First-principles data

compound & case & method & remark & enthalpy change of the reaction at 298 K [eV] \\
\hline
reaction Ru(CH2CHCH2)2(cod)(g) + 4 chd(g) → Ru(s) + 4 cyclo[CH2CH2CH2CH2CHCH](g) + 7/3 C6H6(g) & chd: 1,3-cyclohexadiene, cod: 1,5-cyclooctadiene & ωB97M(2) with measured sublimation enthalpies & the same calculation in ωB97M-V missed its lab check & -4.67 \\
reaction 1/2 [ScBr3]2(g) + 7/2 Si2Cl6(g) → ScSi(s) + 3 SiBrCl3(g) + 3 SiCl4(g) & - & CCSD(T) with measured sublimation enthalpies and rev-vdW-DF2's formation energy of the solid & - & 0.88 \\
reaction Pt(acac)2(g) + 3/4 CH3CH(CH3)OH(g) → Pt(s) + 7/4 Hacac(g) + 3/4 CH3C(CH3)O(g) + 3/8 C2H4(g) + 1/2 CO(g) & Hacac: acetylacetone (enol), acac: acetylacetonate & CCSD(T) with measured sublimation enthalpies & - & -0.62 \\
reaction MoH2Cp2(g) + 2 SiH3CH3(g) → MoSi2(s) + 12/5 CpH(g) + 24/5 H2(g) & - & ωB97M(2) with measured sublimation enthalpies and rev-vdW-DF2's formation energy of the solid & the same calculation in ωB97M-V missed its lab check & 0.31 \\